Computed values

an O vacancy near the interface of HfO2 on Ga-terminated GaAs(001), 5.7 Å into the amorphous HfO2 from interface 2, the lower cation-terminated (001) face of GaAs against HfO2, at a site bonded to 3 Hf
functional: r2SCAN
remark: one site in one model; one charge is only metastable; includes a wider rearrangement of the stack; the defect moves or rebonds away from this site; not converged with the cell's size; a lower structure may be missing; the same calculation in HSE06 missed its lab check
ε(+2/+1) − E_VBM, GaAs: 2.01 eV

GaN, complex of Al on the Ga site and the Be interstitial, charge +2, Cs symmetry, local vibrational mode: the 6th highest of 10 found about its light atoms, in a phonon gap
functional: r2SCAN
remark: its lab check passed, but had no case like this; further local modes may be missing
harmonic vibrational wavenumber: 468 cm-1
ν̃_harm (¹⁴N → ¹⁵N at an N 1.67 Å from the defect Be): 463 cm-1

the aqueous cleavage of the Ge-O bond of Ge(OH)F2-OSiH3 (a cluster model of SiGe's oxide) by OH⁻, 3 further explicit waters, etchant at 1 mol/L, associative path
functional: ωB97M-V/SMD//B3LYP-D4
remark: this method missed its lab check
gas-phase electronic term ΔE‡_gas of the Gibbs energy of activation at 25 °C: 83.4 kJ/mol
continuum solvation component of the Gibbs free energy barrier at 25 °C: -26.5 kJ/mol
zero-point component ΔE_ZPE of the Gibbs activation energy at 25 °C: -9.3 kJ/mol
thermal enthalpy term ΔH‡_therm of the Gibbs energy of activation at 25 °C: -5.7 kJ/mol
-TΔS term in the Gibbs free energy barrier at 25 °C: 13.8 kJ/mol

amorphous InGaZnO4 with 6.9 OH/nm², band of the O-H stretch of weakly hydrogen-bonded OH bonded to two Zn (one mode per cell) at the reacting site after the step O-H* + O-MoO2Cl* → (O)2MoO2* + HCl (earlier: MoO2Cl2 binds at O-H and loses Cl as HCl), 1.2 nm² cell
functional: r2SCAN+rVV10
remark: such values missed their lab check in r2SCAN+rVV10; one small patch, and a learned potential made the glass; the product may have lower forms
ω_harm: 3777 cm-1
ν̃_harm with H replaced by ²H: 2750 cm-1